Computed values

* a-Si3N4 slab terminated by NH2 (4.3 nm⁻²) and NH (4.3 nm⁻²), reaction [C2H3O2]* + Mo(cht)(CO)3 → [C2H3O2]Mo(cht)(CO)2* + CO (Mo(cht)(CO)3 = tricarbonyl(cycloheptatriene)molybdenum) at a full inhibitor layer of acetic acid (bound by AcOH + NH2* → C2H3O2* + NH3; 4.3 per nm²), less one molecule per cell,, lateral cell area 1.16 nm², under 10 Pa of gas: transition-state theory on rev-vdW-DF2//r2SCAN+rVV10 (remark: not checked against measurements; an unconfirmed saddle; its edge-sharing tetrahedra may be unusually reactive; one patch of a glass that a learned potential made; the separated products may be too high; the slab has a lower form; with estimated vibrations) log10(r_net / s⁻¹) per site at 150 °C, competing reactions neglected -13.1, log10(r_net / s⁻¹) per site at 250 °C, competing reactions neglected -10.9, log10(r_net / s⁻¹) per site at 350 °C, competing reactions neglected -9.3
* a-SiO2 slab with 4.1 surface OH per nm², reaction O-H* + Hf(MeCp)2Me(OMe) → O-Hf(MeCp)2(OMe)* + CH4 (Hf(MeCp)2Me(OMe) = methoxo(methyl)bis(methylcyclopentadienyl)hafnium), lateral cell area 1.45 nm², under 10 Pa of gas: transition-state theory on rev-vdW-DF2//r2SCAN+rVV10 (remark: this method missed its lab check on sticking probabilities; a lower path may exist; one patch of a glass that a learned potential made; the reference surface relaxed to a lower form; the slab has a lower form; with estimated vibrations) log10(r_net / s⁻¹) per site at 150 °C, competing reactions neglected 3.9, log10(r_net / s⁻¹) per site at 250 °C, competing reactions neglected 3.1, log10(r_net / s⁻¹) per site at 350 °C, competing reactions neglected 2.1, log10(r_net / s⁻¹) per site at 450 °C, competing reactions neglected 1.3